Calculated properties

Compound; Case; Method; Remark; Result
elemental silicon-I; substitutional C paired with an interstitial F atom (C_Si–F_i), charge +1, C1 but nearly Cs symmetry, local vibrational mode: the 2nd highest of 4; HSE06 at r2SCAN's lattice; -; ω_harm (64-site cell, 1 k-point) 635 cm^-1
alpha-quartz silicon(IV) oxide; C dopant on an O site paired with an interstitial Li atom (C_O–Li_i), charge 0, C1 symmetry, local vibrational mode: the highest of 2 found about its light atoms, in a phonon gap; HSE06 at r2SCAN's lattice; "its lab check passed, but had no case like this; further local modes may be missing"; harmonic frequency ω 981 cm^-1